Simulation summary

[r2SCAN+rVV10] Ba5SrO6 in C2/m, No. 12: net magnetic moment μ = 0.00 μ_B/atom